With RPBE, we obtain for the Zr adatom on Al/Zr-terminated CrB-type ZrAl(111) (ideal cut, lowest-energy termination) (remark: the same calculation in r2SCAN missed its lab check on pure metals' adatoms; uses lower magnetic states in which it wasn't relaxed) an E$_m$ (∥ [10-1]) of 0.53 eV, an E$_a$ of diffusion ∥ [10-1], formation energy included, stoichiometric crystal at 300 °C of 1.64 eV, an E$_{m⊥}$, migration barrier perpendicular to the [10-1] direction of 1.30 eV and a diffusion activation energy normal to [10-1], including the defect formation energy, for the stoichiometric crystal at 300 °C of 2.41 eV.